Computed values

1. reactant adduct in the vapor-phase protolysis step MoCl₄F + HF → MoCl₃F₂ + HCl, total electron spin 1/2: PW6B95-D3(BJ)//ωB97X-D3(BJ) (remark: not checked against measurements) enthalpy relative to the separated reactants at 298 K -18.7 kJ/mol
2. reactant complex of the gas-phase ligand exchange Ir(acac)3 + AlH3 → IrH(acac)2 + AlH2(acac), singlet; acac: acetylacetonate: r2SCAN-D4//ωB97X-D3(BJ) (remark: not checked against measurements) enthalpy relative to the separated reactants at 298 K -86.7 kJ/mol